Calculated properties

r²SCAN predicts that MoNbC (space group P4/nmm, No. 129) has a theoretical density of 8.538 g/cm³, a mean nearest-neighbour (NN) spacing of 2.112 Å, a unit cell dimension a of 3.194 Å, a unit cell dimension c of 7.657 Å and an average first-shell bond length around the Mo site of 2.092 Å.

r²SCAN gives Au$_3$NaS$_2$ (space group C2/m, No. 12) a theoretical density of 8.049 g/cm³, a mean nearest-neighbour (NN) spacing of 2.412 Å, a unit cell dimension a of 16.99 Å, a length of lattice vector b of 4.408 Å, a unit cell dimension c of 8.309 Å and an angle between the a and c axes of the conventional cell of 116.0 deg.

rev-vdW-DF2 predicts that BiMn$_2$P$_2$ (space group P6$_3$/mmc, No. 194) has a theoretical density of 7.470 g/cm³, a mean nearest-neighbour (NN) spacing of 2.403 Å, a unit cell dimension a of 3.259 Å, a unit cell dimension c of 18.41 Å and a mean distance between the bismuth site and the 6 closest atoms of 2.896 Å.

PBE+D3(BJ) predicts that CrMoSe$_6$ (space group Pm, No. 6) has a theoretical density of 4.872 g/cm³, a mean nearest-neighbour (NN) spacing of 2.228 Å, a unit cell dimension a of 5.603 Å, a length of lattice vector b of 6.981 Å, a unit cell dimension c of 6.053 Å and an angle between the a and c axes of the conventional cell of 116.5 deg.

PBEsol gives HgPbSeTe (space group P3m1, No. 156) a theoretical density of 7.119 g/cm³, a mean nearest-neighbour (NN) spacing of 2.811 Å, a unit cell dimension a of 4.380 Å, a unit cell dimension c of 8.627 Å and a mean distance between the mercury site and the 4 closest atoms of 2.715 Å.

PBE predicts that PbBaCs$_2$Cl$_6$ (space group P4/mmm, No. 123) has a theoretical density of 3.334 g/cm³, a mean nearest-neighbour (NN) spacing of 3.136 Å, a unit cell dimension a of 5.899 Å, a unit cell dimension c of 11.78 Å and a mean distance between the chlorine site and the 2 closest atoms of 2.948 Å.

PBE+D3(BJ) predicts that Mo$_3$TiS$_8$ (space group P-6m2, No. 187) has a theoretical density of 4.691 g/cm³, a mean nearest-neighbour (NN) spacing of 2.403 Å, a unit cell dimension a of 3.182 Å, a unit cell dimension c of 23.90 Å and a mean distance between the titanium site and the 6 closest atoms of 2.396 Å.

r²SCAN predicts that GaAlAg$_2$Se$_4$ (space group I-4, No. 82) has a theoretical density of 5.279 g/cm³, a mean nearest-neighbour (NN) spacing of 2.465 Å, a unit cell dimension a of 6.005 Å, a unit cell dimension c of 10.96 Å and a mean distance between the selenium site and the 4 closest atoms of 2.533 Å.

PBE gives Al$_2$Y$_2$BN$_5$ (space group R3m, No. 160) a theoretical density of 4.096 g/cm³, a mean nearest-neighbour (NN) spacing of 1.876 Å, a unit cell dimension a of 3.273 Å, a unit cell dimension c of 40.99 Å and a mean distance between the yttrium site and the 4 closest atoms of 2.184 Å.

PBEsol predicts that Pt$_3$BaO$_6$ (space group Cmmm, No. 65) has a theoretical density of 10.56 g/cm³, a mean nearest-neighbour (NN) spacing of 2.053 Å, a unit cell dimension a of 7.368 Å, a length of lattice vector b of 10.54 Å, a unit cell dimension c of 3.314 Å and a mean distance between the barium site and the 8 closest atoms of 2.602 Å.

r²SCAN gives HfSnS4 (space group Pmma) a theoretical density of 4.728 g/cm³ and a mean nearest-neighbour (NN) spacing of 2.489 Å.

PBEsol gives Sr2PbZrO6 (space group P4/mmm) a theoretical density of 6.489 g/cm³, a mean nearest-neighbour (NN) spacing of 2.246 Å, a unit cell dimension a of 4.185 Å, a unit cell dimension c of 8.322 Å and a mean distance between the zirconium site and the 6 closest atoms of 2.075 Å.